Calculated properties

Within rev-vdW-DF2, bismuth atom replacing tungsten in a free-standing 2H-WS2 monolayer (remark: such values missed their lab check) is found to have a transition level above valence band (-1/-2) of 2.24 eV, a transition level below conduction band (-1/-2) of -0.38 eV and a transition level relative to the vacuum level (-1/-2) of -3.69 eV.
Sn on Si's site next to a vacancy of O in alpha-quartz SiO2 [P3221] (net spin 0 μB at charge +2 and 1 μB at charge +1) was studied in DFT-HSE06 (remark: it has rearranged away from the named sites; one charge is never the lowest (negative U); an unsure charge correction), where its transition level above valence band (+2/+1) equals 2.05 eV and its transition level below conduction band (+2/+1) equals 5.77 eV.
Substitutional Cl on the O site (ClO) in tetragonal germanium(IV) oxide was studied in HSE06 + a hydrogenic model with r2SCAN's band mass (remark: the host's gap may be too narrow; this method missed its lab check), where its transition level above valence band (+1/0) equals 3.78 eV and its transition level below conduction band (+1/0) equals 0.02 eV.
B on N's site in Ta3N5 [Cmcm] (on the 4c site with 4 Ta neighbours at a mean 2.14 Å) was studied in DFT-HSE06 (remark: an unsure finite-size correction), where its transition level above valence band (+6/+5) equals 1.32 eV and its transition level below conduction band (+6/+5) equals 0.96 eV.
Within rev-vdW-DF2, Nb on Mo's site in free-standing monolayer MoSSe (Janus 2H) (remark: such values missed their lab check) is found to have a transition level above valence band (0/-1) of 0.46 eV, a transition level below conduction band (0/-1) of 1.16 eV and a transition level relative to the vacuum level (0/-1) of -5.40 eV.
Within r2SCAN with HSE06 band edges + a polaron self-interaction correction, substitutional Na on the Y site (NaY) in C-type yttrium sesquioxide (Wyckoff 8a site, 6-fold coordinated by O, mean neighbour distance 2.28 Å) (remark: the host's gap may be too narrow; the carriers probably lie mostly on the host's atoms) is found to have a transition level above valence band (-1/-2) of 1.52 eV and a transition level below conduction band (-1/-2) of 4.14 eV.
Within HSE06 on r2SCAN geometries, ruthenium interstitial in amorphous hydrogenated silicon, 10 at.% hydrogen (lowest-energy site per supercell, averaged over supercells) (remark: not checked against measurements; a learned potential made the glass; an electronic state is unsure; charge or spin leaves the guest in some cells) is found to have a transition level above valence band (+1/0) of 0.18 eV.
NH occupying one S site in an unsupported 1T-phase SnS2 monolayer was studied in r2SCAN+rVV10 (remark: such values missed their lab check), where its transition level above valence band (+2/0) equals -0.38 eV, its transition level below conduction band (+2/0) equals 2.33 eV and its transition level relative to the vacuum level (+2/0) equals -7.49 eV.
Br on S's site in free-standing monolayer 1T-HfS2 was studied in rev-vdW-DF2 (remark: a shallow level, mostly set by the cell's size; depends on the cell's size; such values missed their lab check), where its transition level above valence band (+1/0) equals 0.99 eV, its transition level below conduction band (+1/0) equals 0.23 eV and its transition level relative to the vacuum level (+1/0) equals -5.53 eV.
Within PBEsol on r2SCAN geometries, amorphous Si3N4 with one added Ru atom (lowest-energy site per supercell, averaged over supercells) (remark: not checked against measurements; a learned potential made the glass; the guest binds to a flaw of the glass in some cells; inside a band) is found to have a transition level above valence band (+3/+2) of -0.28 eV.
Within DD-RSH-CAM, Si in an interstitial position (Si_i) in ordered Ga0.125Al0.875N [Cm, #8] (atomically ordered alloy) (remark: a lower state may be missing; this method missed its lab check) is found to have a transition level above valence band (+4/+2) of 2.84 eV, a transition level below conduction band (+4/+2) of 3.15 eV, a transition level above valence band (+2/0) of 4.07 eV, a transition level below conduction band (+2/0) of 1.92 eV, a transition level above valence band (0/-1) of 4.61 eV and a transition level below conduction band (0/-1) of 1.37 eV.
substitutional Ge on the Sn site in a freestanding puckered SnS monolayer was studied in rev-vdW-DF2 (remark: an unsure charge correction; such values missed their lab check), where its transition level above valence band (+2/0) equals -0.33 eV, its transition level below conduction band (+2/0) equals 1.84 eV and its transition level relative to the vacuum level (+2/0) equals -5.12 eV.